Simulation summary

When an O atom (bonded to 4 In; 3.25 Å from the defect) at interstitial H (charge -1; as a hydroxyl; nearest metals Zn at 2.6 Å, In at 2.7 Å, In at 2.7 Å, In at 2.7 Å and In at 2.9 Å) in a-InGaZnO₄ (cooling rate 270 K/ps) is calculated with HSE06 on r2SCAN geometries (remark: such values missed their lab check; a learned potential made the glass; it may ionize in a larger cell; metals trap two of the electrons, and in HSE06 such forms are almost never as stable as charge +1; the sign means little, as η is near 1), the ¹⁷O C_Q is -3.63 MHz.